When the TiN/HfO2/SiO2 heterostructure (t_HfO2 = 1.8 nm, t_SiO2 = 0.7 nm) whose cap, oxygen and contact planes respectively contain 1 Zr, 3 vacant site(s) and 4 vacant site(s) is calculated with PBE, the Vth is -0.232 V, the log10(JG) is -1.65 A/cm², the effective WF is 3.97 eV and the work of separation W_sep is 9.23 J/m².
When TiC/HfO2 (3 nm)/SiO2 (0.7 nm) gate stack with 3 vacancies in the oxygen plane, 4 vacancies in the contact plane and 2 O in the second plane is calculated with r2SCAN, the Vth is 0.146 V, the log10(JG) is -8.53 A/cm², the sheet carrier concentration in the channel is 6.98 10¹²/cm² and the effective WF is 4.37 eV.